First-principles data

Formula; Symmetry; System; Theory; Remark; Result
Y6In5Ga; C2/m, no. 12; neutral V_Y (next to 2 Ga, 6 In and 6 Y), supercell of 36 atoms; DFT-r2SCAN; -; electronic density of states near the Fermi level (within about 0.4 eV) 0.535 states/eV per atom
HfPtPd2; Cmcm, no. 63; neutral V_Hf, supercell of 32 atoms; HSE12; doubtful: the average over energy may be far from the value at the Fermi level itself, and can even change the other way; electronic density of states near the Fermi level (within about 0.4 eV) 0.218 states/eV per atom
VSnPt2Se8; P2/m, no. 10; Pb_Sn, 1 out of 4; r2SCAN+rVV10; doubtful: the cells may differ in a second way, such as a distortion that only some of them made, so their differences needn't come from the stated change; "electronic density of states near the Fermi level (within about 0.4 eV) 0.326 states/eV per atom; spin polarization near EF 35.73 %; total spin magnetic moment of the cell 4.174 μ_B; maximum site-projected spin moment 1.407 μ_B"
AuAg5In2; Pbam, no. 55; neutral V_In, supercell of 32 atoms; DFT (LDA); -; electronic density of states near the Fermi level (within about 0.4 eV) 0.291 states/eV per atom